Calculated properties

## AsMgNa (P4/nmm), at 1 GPa
PBEsol results
volume change: -2.620 %

## O9SeW2 (P4/mmm), at 3 GPa
PBE results
volume change: -1.503 %

## CuI4Na3 (R-3m), at 1.5 GPa
PBE results
volume change: -6.224 %

## YSc2Ga3N6 (P3m1), at 9 GPa
PBEsol results
volume change: -3.941 %

## Al4S2SeTe (P3m1), at 3 GPa
r2SCAN+D3(BJ) results
volume change: -7.542 %

## ordered Al0.5In0.5As (P-3m1), at 3 GPa
rVV10 results
volume change: -6.439 %

## Al3CNi9 (P4/mmm), at 9 GPa
PBE results
volume change: -4.325 %

## AgCu3Ni2Sn2 (R3m), at 10 GPa
PBE results
volume change: -6.713 %

## Ca2F3Cl (R3m), at 4 GPa
PBE results
volume change: -6.975 %

## O5TaV (I4mm), at 12 GPa
PBE results
volume change: -7.967 %

## Al2C3Hf5 (R-3m), at 8 GPa
PBE results
volume change: -4.745 %

## Cr2FeNRu (P4/mmm), at 1.5 GPa
PBEsol results
volume change: -0.466 %

## ordered Sn0.25Ge0.375Si0.375 (P3m1), at 2 GPa
PBEsol results
volume change: -2.734 %

## Cl2NbP2Sb (P-6m2), at 0.5 GPa
PBE+D3(BJ) results
volume change: -1.606 %

## Ga2Se3 (P6122), at 1.5 GPa
PBEsol results
volume change: -4.077 %

## ZrTe2 (P-3m1), at 4 GPa
PBE+D3(BJ) results
volume change: -8.313 %